First-principles data

compound  symmetry  case  expt.  functional  remark  result
triclinic Ge4 Pb1 Si4 Sn3  P1  -  -  PBEsol  -  density 5.230 g/cm³; mean distance to the nearest neighbour 2.475 Å; lattice constant a 7.228 Å; lattice constant b 7.243 Å; lattice constant c 7.264 Å; mean distance from Sn to its 4 nearest neighbours 2.714 Å
monoclinic indium monoselenide  -  two-dimensional crystal, 2 layers  bulk InSe (rhombohedral, R3m): smallest direct gap 1.35 eV  HSE06  -  calculated smallest direct gap 2.432 eV
(1 0 0) orthorhombic Cr1 Si4 W1 surface  Cmmm  4.5 Å film  -  PBE  doubtful  surface energy 2.0 J/m2
rock-salt TaC  Fm-3m  (110) surface, 14.1 Å film  TaC (Fm-3m): work function 3.7 eV (in vacuum, approximate)  PBEsol  -  work function 4.2 eV
monoclinic Ge5 N8 Si1  Pm  -  -  PBE0  -  calculated widest gap near the Fermi level 4.788 eV; calculated gap between filled and empty levels 4.788 eV
trigonal Al1 As6 Ga5  P3m1  In at the Ga position (site 3 of 5), 1 in 15  -  PBEsol  -  substitution energy 0.3 eV
orthorhombic Ge1 Pd1 Pt1 Si1  Pmn2_1  -  -  r2SCAN  -  density of states within about 0.2 eV of the Fermi level 0.227 states/eV per atom
(0 1 0) orthorhombic Au1 Pd1 Sn8 surface  C222  11.5 Å film  -  r²SCAN+rVV10  -  density of states within about 0.2 eV of the Fermi level 0.414 states/eV per atom